Calculated properties

germanium, As_i, charge state -1 by HSE06 (remark: from a small supercell, whose images affect the defect strongly) -> shortest As–Ge interatomic distance 2.38 Å, spring constant for stretching between arsenic and the closest germanium atom 8.9 eV/Å², distance from As to each of its 2nd to 3rd closest Ge neighbors 2.40 Å, bond-stretching force constant between arsenic and each of its 2nd to 3rd closest germanium atoms 8.1 eV/Å², d(As–Ge) for the 4th nearest Ge atom 3.04 Å, bond-stretching force constant k between As and its 4th closest Ge atom 1.2 eV/Å²